DFT results

formula  symmetry  theory  result
BiLiS₂  Cmme, no. 67  r2SCAN+rVV10  ρ_calc 5.46 g cm⁻³; formation energy with respect to competing phases -6 meV/atom; E_coh per atom 3.43 eV/atom
AsLaSe₄Sr₄  I4/m, no. 87  HSE06  calculated minimum direct band gap 1.60 eV; calculated band gap including spin-orbit coupling 1.56 eV